{"formula": "rock-salt InN", "sg": "Fm-3m, #225", "experiment": "InN (P63mc): formation enthalpy -4.2 kcal/mol (298 K)", "xc": "BLYP", "ΔH_f [eV per atom]": 0.46}
{"formula": "tin magnesium oxide (SnMgO2)", "sg": "Cm, #8", "xc": "SevenNet-0 (machine-learned potential)", "remark": "doubtful: it includes the strain energy of another functional's geometry", "ΔH_f [eV per atom]": -1.84}